Calculated properties

Crystal; Functional; Remark; Result
SiHI2(ads) → SiI2(ads) + H(ads) on Ni-terminated δ-Ni2Si(100) (axes b < a < c); harmonic transition-state theory on optB88-vdW//rev-vdW-DF2; the same calculation in rev-vdW-DF2 missed its lab check on barriers; "log10 of the forward rate constant in s⁻¹ (200 °C) 9.8; log10 of the forward rate constant in s⁻¹ (300 °C) 10.4; log10 of the forward rate constant in s⁻¹ (400 °C) 10.9"
reaction CH3O* + NH3* → CH3OH* + NH2* on N-terminated ε-TaN(10-11); harmonic transition-state theory on optB88-vdW//rev-vdW-DF2; the same calculation in rev-vdW-DF2 missed its lab check on barriers; "log10 of the forward rate constant in s⁻¹ (200 °C, per site at unit coverages) -1.0; log10 of the forward rate constant in s⁻¹ (300 °C, per site at unit coverages) 1.3; log10 of the forward rate constant in s⁻¹ (400 °C, per site at unit coverages) 2.9; log10 of the backward rate constant in s⁻¹ (300 °C, per site at unit coverages) 6.4"
the reaction cyclo[C(C(C)(CH))CCC(CH3)(O)CHCH]* → cyclo[C(C(C)2)CCC(CH3)(O)CHCH]* + H* on Ru(10-11); harmonic transition-state theory on optB88-vdW//rev-vdW-DF2; the same calculation in rev-vdW-DF2 missed its lab check on barriers; "log10 of the forward rate constant in s⁻¹ (200 °C) 3.7; log10 of the forward rate constant in s⁻¹ (300 °C) 5.3; log10 of the forward rate constant in s⁻¹ (400 °C) 6.5; log10 of the backward rate constant in s⁻¹ (300 °C, per site at unit coverages) 7.2"
the reaction CH2OH* → HCHO* + H* on Ni(111); harmonic transition-state theory on r2SCAN+rVV10//rev-vdW-DF2; the same calculation in rev-vdW-DF2 missed its lab check on barriers; "log10 of the forward rate constant in s⁻¹ (200 °C) 6.6; log10 of the forward rate constant in s⁻¹ (300 °C) 7.8; log10 of the forward rate constant in s⁻¹ (400 °C) 8.6; log10 of the backward rate constant in s⁻¹ (300 °C, per site at unit coverages) 3.4"